First-principles data

Q: What does DFT (r2SCAN) give for CaTe (space group P63/mmc) (at 1.5 GPa, started as wurtzite)?
A: The enthalpy relative to the NiAs type structure is 164.8 meV/atom.